Calculated properties

| Compound | Functional | Reactant Zr-F distance to the leaving group [Å] | Σ(Wiberg-Mayer bond orders) to the leaving ligand | Relaxed force constant of the bond that breaks [N/m] | net Bader charge on the leaving group in the reactant [e] | Electronic dissociation energy to unrelaxed fragments [kJ/mol] |
|---|---|---|---|---|---|---|
| gas-phase reaction ZrCp2F2 → ZrCp2F + F | PBE0-D3(BJ) | 1.937 | 0.77 | 317 | -0.73 | 609 |
| gas-phase reaction ZrF(OMe)3 → Zr(OMe)3 + F | PBE0-D3(BJ) | 1.926 | 0.76 | 349 | -0.74 | 661 |